Simulation summary

When a (100) thin film of hafnium oxide (HfO2) (thickness ≈ 9 Å) is calculated with r²SCAN, the electron affinity (EA) is 1.45 eV.